First-principles data

r2SCAN gives an O dangling bond (backed by one Ge) with Cl in place of the O near the interface of GeO2 on Ge(001) (within non-crystalline GeO$_{2}$, 5.0 Å from interface no. 2) (remark: one site in one model; not checked against measurements) an energy of the passivation reaction with Cl$_{2}$ and O$_{2}$ molecules as atom reservoirs, Fermi level at the mid-gap of Ge, exothermic < 0 of -1.12 eV.